K2Tl3InBr6 in C2, +0.5% biaxial strain in the (001) plane | AM05 | calculated minimum direct band gap: 2.641 eV
Ba2TlSbO6 in I4/m, at 4 GPa | mBEEF | atomic volume: 14.6 Å3/atom
tetragonal SnSiO$_{4}$ in P$\bar{4}$2$_{1}$m, #113 | GW (G0W0 from HSE06) | calculated minimum direct band gap: 4.986 eV
hexagonal MgCuP in P6$_{3}$mc, #186 | OFR2 | effective mass of electrons: 0.35 m_0
tetragonal BaMgZn in P4/nmm, #129 | HSE06 hybrid DFT (remark: doubtful: it includes the strain energy of another functional's geometry) | heat of formation: -0.14 eV per atom
In4GaAs4Sb in I-4m2, +1.5% biaxial strain in the (001) plane | r2SCAN meta-GGA | ε$_{zz}$ (z normal to the (001) plane): -1.576 %
tetragonal SrRhGa$_{6}$ in P4/mmm, #123 | r2SCAN+SOC | atomic volume: 19.1 Å3/atom
tetragonal LaPd$_{4}$In$_{2}$ in I4/mmm, #139 | DFT (PBEsol) | density of electronic states g(E) within roughly 0.2 eV on either side of the Fermi level: 0.461 states/eV per atom | modulus of rigidity (Hill average): 35.04 GPa | modulus of elasticity (Hill average): 96.09 GPa | c$_{11}$: 181.7 GPa | c$_{12}$: 119.7 GPa | c$_{13}$: 87.13 GPa